Computed values

trigonal KFePdF$_{6}$ [No. 149] by r²SCAN+U shifted to the HSE06 gap => ordinary index n$_{o}$ at 589 nm (E ⊥ c) 1.56, refractive index for 589 nm light polarised parallel to the c-axis 1.48
Tl2CrS3 [C2/c] by r²SCAN+rVV10 shifted to the HSE06 gap => refractive index at 589 nm in a direction 30° from the a axis 2.99, n(589 nm) at 22° from c 3.44, index of refraction at 589 nm for light polarized almost perpendicular to the ac-plane 3.55
C4H6F4O2 [P21/c] by r²SCAN+rVV10 shifted to the HSE06 gap => n(589 nm) at 44° from c 1.49, refractive index at 589 nm in a direction 34° from the a axis 1.51, refractive index along the b axis at 589 nm 1.51
monoclinic LiSn$_{2}$IBr$_{4}$ [No. 12] by r²SCAN+rVV10 shifted to the HSE06 gap => n(589 nm) at 30° from c 2.43, refractive index along the b axis at 589 nm 2.75, refractive index at 589 nm in a direction 56° from the a axis 2.88
tetragonal Na$_{2}$HgSe$_{2}$ [No. 139] by r²SCAN+rVV10 shifted to the HSE06 gap => ordinary index n$_{o}$ at 589 nm (E ⊥ c) 2.00, refractive index for 589 nm light polarised parallel to the c-axis 2.79
rhombohedral Na$_{4}$BaBi$_{2}$ [No. 166] by r²SCAN shifted to the HSE06 gap + SOC => ordinary index n$_{o}$ at 589 nm (E ⊥ c) 3.13, refractive index for 589 nm light polarised parallel to the c-axis 3.17
tetragonal Li$_{2}$Ti$_{2}$CoRhSn$_{2}$ [No. 115] by r²SCAN shifted to the HSE06 gap => ordinary index n$_{o}$ at 589 nm (E ⊥ c) 7.17, refractive index for 589 nm light polarised parallel to the c-axis 6.15
Ca3In2NpN6 [C2/m] by r²SCAN shifted to the HSE06 gap => refractive index n for 589 nm light polarised almost normal to the a–b plane 2.71, refractive index along the b axis at 589 nm 2.87, refractive index at 589 nm in a direction 5° from the a axis 2.92
orthorhombic Li$_{4}$CoF$_{7}$ [No. 44] by r²SCAN+U shifted to the HSE06 gap => refractive index along the a axis at 589 nm 1.44, refractive index along the b axis at 589 nm 1.43, refractive index for 589 nm light polarised parallel to the c-axis 1.41
rhombohedral RbTlAl$_{2}$Cl$_{8}$ [No. 148] by r²SCAN shifted to the HSE06 gap + SOC => ordinary index n$_{o}$ at 589 nm (E ⊥ c) 1.72, refractive index for 589 nm light polarised parallel to the c-axis 1.71
monoclinic Hg$_{3}$(SO$_{4}$)$_{2}$(OH)$_{2}$·H$_{2}$O [No. 15] by r²SCAN+rVV10 shifted to the HSE06 gap => refractive index at 589 nm in a direction 44° from the a axis 1.79, n(589 nm) at 35° from c 1.81, refractive index along the b axis at 589 nm 1.91
Fr2RbTaPo4 [I-42m] by r²SCAN+rVV10 shifted to the HSE06 gap => ordinary index n$_{o}$ at 589 nm (E ⊥ c) 2.90, refractive index for 589 nm light polarised parallel to the c-axis 2.91
tetragonal Ti$_{2}$Pd$_{2}$GaBi [No. 122] by r²SCAN shifted to the HSE06 gap + SOC => ordinary index n$_{o}$ at 589 nm (E ⊥ c) 4.72, refractive index for 589 nm light polarised parallel to the c-axis 4.46
rhombohedral GaCr$_{3}$HfSe$_{8}$ [No. 160] by r²SCAN shifted to the HSE06 gap => ordinary index n$_{o}$ at 589 nm (E ⊥ c) 3.64, refractive index for 589 nm light polarised parallel to the c-axis 3.90
Ca5O4(OH)2 [P-3m1] by r²SCAN+rVV10 shifted to the HSE06 gap => ordinary index n$_{o}$ at 589 nm (E ⊥ c) 1.78, refractive index for 589 nm light polarised parallel to the c-axis 1.77
Tl2BaBe2F8 [R-3m] by r²SCAN+rVV10 shifted to the HSE06 gap => ordinary index n$_{o}$ at 589 nm (E ⊥ c) 1.72, refractive index for 589 nm light polarised parallel to the c-axis 1.69
triclinic TlBaFe$_{2}$Br$_{8}$ [No. 1] by r²SCAN+U+rVV10 shifted to the HSE06 gap => n(589 nm) at 33° from the b axis 2.04, n(589 nm) at 44° from c 2.07, refractive index at 589 nm in a direction 27° from the a axis 2.21
Cs2Ba2US6 [C2/m] by r²SCAN+rVV10 shifted to the HSE06 gap => refractive index n for 589 nm light polarised almost normal to the a–b plane 2.15, refractive index at 589 nm in a direction 6° from the a axis 2.26, refractive index along the b axis at 589 nm 2.28
triclinic C$_{5}$H$_{16}$Cl$_{2}$O$_{9}$P$_{2}$Zn [No. 2] by r²SCAN+rVV10 shifted to the HSE06 gap => n(589 nm) at 38° from the b axis 1.58, n(589 nm) at 28° from c 1.61, refractive index at 589 nm in a direction 39° from the a axis 1.65
monoclinic SnGe$_{3}$S$_{4}$ [No. 6] by r²SCAN+rVV10 shifted to the HSE06 gap => refractive index at 589 nm in a direction 20° from the a axis 3.95, refractive index along the b axis at 589 nm 4.01, n(589 nm) at 20° from c 4.18
orthorhombic SrSn$_{2}$F$_{11}$ [No. 65] by r²SCAN shifted to the HSE06 gap => refractive index along the a axis at 589 nm 1.37, refractive index along the b axis at 589 nm 1.43, refractive index for 589 nm light polarised parallel to the c-axis 1.38
Sr3Ta4O12F2 [R-3m] by r²SCAN shifted to the HSE06 gap => ordinary index n$_{o}$ at 589 nm (E ⊥ c) 2.03, refractive index for 589 nm light polarised parallel to the c-axis 1.97
rhombohedral K$_{2}$NaV$_{3}$F$_{12}$ [No. 148] by r²SCAN+U shifted to the HSE06 gap => ordinary index n$_{o}$ at 589 nm (E ⊥ c) 1.49, refractive index for 589 nm light polarised parallel to the c-axis 1.51
tetragonal LiSrAgGeS$_{4}$ [No. 82] by r²SCAN shifted to the HSE06 gap => ordinary index n$_{o}$ at 589 nm (E ⊥ c) 2.41, refractive index for 589 nm light polarised parallel to the c-axis 2.29
monoclinic HgPuO$_{4}$ [No. 14] by r²SCAN shifted to the HSE06 gap => n(589 nm) at 30° from c 2.05, refractive index along the b axis at 589 nm 2.23, refractive index at 589 nm in a direction 52° from the a axis 2.56
monoclinic Li$_{2}$EuGeSe$_{2}$S$_{2}$ [No. 5] by r²SCAN shifted to the HSE06 gap => refractive index at 589 nm in a direction 20° from the a axis 2.47, refractive index along the b axis at 589 nm 2.52, n(589 nm) at 20° from c 2.52
monoclinic MgIBr [No. 12] by r²SCAN+rVV10 shifted to the HSE06 gap => refractive index at 589 nm in a direction 10° from the a axis 1.99, n(589 nm) at 14° from c 2.01, refractive index along the b axis at 589 nm 2.03
NiSeO2 [P1] by r²SCAN+U shifted to the HSE06 gap => n(589 nm) at 7° from c 2.33, refractive index at 589 nm in a direction 43° from the a axis 2.38, n(589 nm) at 43° from the b axis 2.72
orthorhombic CaYCuTeSe$_{2}$ [No. 63] by r²SCAN+rVV10 shifted to the HSE06 gap => refractive index along the a axis at 589 nm 2.95, refractive index along the b axis at 589 nm 2.94, refractive index for 589 nm light polarised parallel to the c-axis 3.03
monoclinic Cd$_{2}$RhF$_{8}$ [No. 12] by r²SCAN shifted to the HSE06 gap => n(589 nm) at 18° from the b axis 1.68, refractive index at 589 nm in a direction 34° from the a axis 1.78, n(589 nm) at 13° from c 1.95
thortveitite-type In$_{2}$Ge$_{2}$O$_{7}$ [No. 12] by r²SCAN shifted to the HSE06 gap => n(589 nm) at 5° from c 1.83, refractive index along the b axis at 589 nm 1.84, RI at 589 nm (almost normal to the bc plane) 1.88
monoclinic KYb(BH$_{4}$)$_{4}$ [No. 15] by r²SCAN shifted to the HSE06 gap => refractive index along the b axis at 589 nm 1.48, refractive index at 589 nm in a direction 14° from the a axis 1.48, n(589 nm) at 14° from c 1.49